DFT results

a V_O–2H complex near the a-SiO2/a-InGaZnO4 interface in model 2 (1.7 angstroms inside the SiO2 (amorphous) from interface 1) was studied in HSE (remark: one site in one model; includes a wider rearrangement of the stack; the passivant doesn't stay bonded at the defect; its depth differs with its charge; not checked against measurements), where its −ΔE for the capture of 2 free H atoms, with q = +2 before and after capture equals 6.06 eV.

O vacancy with 2 added H atoms near the amorphous HfO2/amorphous InGaZnO4 interface (2.4 angstroms inside the InGaZnO4 (amorphous) from interface 1) was studied in HISS (remark: one site in one model; includes a wider rearrangement of the stack; a lower structure may be missing; the passivant doesn't stay bonded at the defect; not checked against measurements), where its E_bind(2 H) referenced to free atoms, positive for binding, at E_F = E_V of a-InGaZnO4 equals 12.14 eV, its binding energy of 2 H relative to free atoms (positive = bound), with the Fermi level at midgap of amorphous InGaZnO4 equals 8.58 eV and its binding energy of 2 H relative to free atoms (positive = bound), with the Fermi level at the conduction band minimum of amorphous InGaZnO4 equals 5.03 eV.

O vacancy with 2 added H atoms near the amorphous HfO2/amorphous InGa3Zn2O8 interface (5.8 angstroms inside the HfO2 (amorphous) from interface 1) was studied in r²SCAN (remark: one site in one model; a lower structure may be missing; the passivant doesn't stay bonded at the defect; not checked against measurements), where its E_bind(2 H) referenced to free atoms, positive for binding, at E_F = E_V of a-InGa3Zn2O8 equals 9.34 eV, its binding energy of 2 H relative to free atoms (positive = bound), with the Fermi level at midgap of amorphous InGa3Zn2O8 equals 7.63 eV and its binding energy of 2 H relative to free atoms (positive = bound), with the Fermi level at the conduction band minimum of amorphous InGa3Zn2O8 equals 5.93 eV.

O vacancy with 2 added H atoms near the amorphous Al2O3/amorphous InGaZn4O7 interface (6.4 angstroms inside the InGaZn4O7 (amorphous) from interface 1) was studied in HISS (remark: one site in one model; not checked against measurements), where its −ΔE for the capture of 2 free H atoms, with q = +1 before and after capture equals 5.08 eV, its −ΔE for the capture of 2 free H atoms, with q = 0 before and after capture equals 5.03 eV and its binding energy of 2 H relative to free atoms (positive = bound), with the Fermi level at the conduction band minimum of amorphous InGaZn4O7 equals 5.03 eV.

O vacancy with 2 added H atoms near the amorphous HfO2/amorphous InGaZn4O7 interface (0.2 angstroms inside the HfO2 (amorphous) from interface 1) was studied in HISS (remark: one site in one model; the defect moves or rebonds away from this site; a lower structure may be missing; the passivant doesn't stay bonded at the defect; not checked against measurements), where its E_bind(2 H) referenced to free atoms, positive for binding, at E_F = E_V of a-InGaZn4O7 equals 11.84 eV, its binding energy of 2 H relative to free atoms (positive = bound), with the Fermi level at midgap of amorphous InGaZn4O7 equals 8.45 eV and its binding energy of 2 H relative to free atoms (positive = bound), with the Fermi level at the conduction band minimum of amorphous InGaZn4O7 equals 5.05 eV.

Within r²SCAN, O vacancy with 2 added H atoms near the amorphous HfO2/amorphous In3GaZn2O8 interface (0.5 angstroms inside the In3GaZn2O8 (amorphous) from interface 1) (remark: one site in one model; a lower structure may be missing; the passivant doesn't stay bonded at the defect; a nearby site is lower; a lower state of another sort isn't counted; includes a wider rearrangement of the stack; not checked against measurements) is found to have an E_bind(2 H) referenced to free atoms, positive for binding, at E_F = E_V of a-In3GaZn2O8 of 6.98 eV.

Within r²SCAN, O vacancy with 2 added H atoms near the amorphous HfO2/amorphous In2O3 interface (1.3 angstroms inside the In2O3 (amorphous) from interface 1) (remark: one site in one model; a nearby site is lower; a lower state of another sort isn't counted; a lower structure may be missing; not checked against measurements) is found to have a −ΔE for the capture of 2 free H atoms, with q = +2 before and after capture of 4.71 eV.

O vacancy with 2 added H atoms near the amorphous Al2O3/amorphous InGa3Zn2O8 interface (0.7 angstroms inside the Al2O3 (amorphous) from interface 1) was studied in HSE (remark: one site in one model; a lower structure may be missing; the passivant doesn't stay bonded at the defect; includes a wider rearrangement of the stack; an unsure charge correction; not checked against measurements), where its E_bind(2 H) referenced to free atoms, positive for binding, at E_F = E_V of a-InGa3Zn2O8 equals 11.22 eV, its binding energy of 2 H relative to free atoms (positive = bound), with the Fermi level at midgap of amorphous InGa3Zn2O8 equals 8.36 eV and its binding energy of 2 H relative to free atoms (positive = bound), with the Fermi level at the conduction band minimum of amorphous InGa3Zn2O8 equals 5.50 eV.

an O vacancy with added 2 H near the interface of amorphous Al2O3 on bixbyite In2O3(001) (5.2 Å into the amorphous Al2O3 from interface 1) was studied in HISS (remark: one site in one model; the defect moves or rebonds away from this site; not checked against measurements), where its binding energy (positive if bound) relative to 2 free H atoms (Fermi level at the CBM of bixbyite In2O3) equals 5.71 eV.

O vacancy with 2 added H atoms near the amorphous Al2O3/amorphous InGaZnO4 interface (1.6 angstroms inside the InGaZnO4 (amorphous) from interface 2) was studied in r²SCAN (remark: one site in one model; includes a wider rearrangement of the stack; a lower structure may be missing; the passivant doesn't stay bonded at the defect; a nearby site is lower; a lower state of another sort isn't counted; an unsure charge correction; not checked against measurements), where its E_bind(2 H) referenced to free atoms, positive for binding, at E_F = E_V of a-InGaZnO4 equals 8.25 eV, its binding energy of 2 H relative to free atoms (positive = bound), with the Fermi level at midgap of amorphous InGaZnO4 equals 6.74 eV and its binding energy of 2 H relative to free atoms (positive = bound), with the Fermi level at the conduction band minimum of amorphous InGaZnO4 equals 5.23 eV.

an O vacancy with added 2 H near the interface of orthorhombic Hf0.5Zr0.5O2(100) on amorphous SiO2 (at a depth of 0.7 Å in orthorhombic Hf0.5Zr0.5O2, measured from interface 1) was studied in HSE (remark: one site in one model; the passivant doesn't stay bonded at the defect; its depth differs with its charge; not checked against measurements), where its binding energy (positive if bound) relative to 2 free H atoms (Fermi level at the VBM of orthorhombic Hf0.5Zr0.5O2) equals 10.47 eV.

Within HISS, an O vacancy with added 2 H near the interface of HfO2 on Si(001) (0.3 Å into the amorphous HfO2 from interface 1, the upper (001) face of Si against HfO2) (remark: one site in one model; a lower structure may be missing; the passivant doesn't stay bonded at the defect; its depth differs with its charge; not checked against measurements) is found to have a −ΔE for the capture of 2 free H atoms, with q = +2 before and after capture of 6.66 eV.